Calculated properties

Calculations on the etch step *AlF + HCl(g) → *AlF-Cl + H (on 1 N) (HCl splitting its H-Cl bond) on AlN(10-10), with one F on each top Al and one H on each top N (0.93 nm² cell) with r2SCAN+rVV10 yield a Al-Cl distance at the transition state (a bond that the reaction forms) of 2.37 Å, a Cl-H distance at the transition state (a bond that the reaction breaks) of 1.45 Å and a lower bound on the transition state's imaginary frequency of 650 cm-1.

Calculations on the etch step *AlCl + *Cl → AlCl2(g) (the Al is an adatom, and takes Cl from the terrace) on RuAl(110) bearing 1.0 Cl per nm² on the terrace (periodic surface cell, 1.00 nm² in area) with r2SCAN+rVV10 (remark: r2SCAN+rVV10's magnetism here may be an artefact) yield a Al-Cl distance at the transition state (a bond that the reaction forms) of 2.42 Å, a Al-Cl distance at the transition state (a bond that the reaction breaks) of 2.66 Å, a Ru-Cl distance at the transition state (a bond that the reaction breaks, shorter of two) of 2.73 Å, a Ru-Cl distance at the transition state (a bond that the reaction breaks, longer of two) of 3.15 Å and a lower bound on the transition state's imaginary frequency of 43 cm-1.